Formula & System & Functional & Remark & Quadrupole coupling C_Q of ²H [MHz] & Field-gradient asymmetry η \\
\hline
amorphous InGaZnO4 & H atom (neighbours Zn at 1.72 Å (which has 3 O), In at 1.91 Å (4 O); nearest O at 2.51 and 2.58 Å) at an O vacancy holding one H (charge -1; as H on metal; the missing O was bonded to 3 In and 1 Zn; nearest metals In at 2.1 Å, Zn at 2.3 Å, In at 2.5 Å, In at 2.8 Å and Ga at 3.0 Å) & LAK on r2SCAN geometries & such values missed their lab check, which had only other elements; a learned potential made the glass; it may ionize in a larger cell; metals trap two of the electrons, and in HSE06 such forms are almost never as stable as charge +1; includes a lasting rearrangement of the glass & 0.049 & 0.54 \\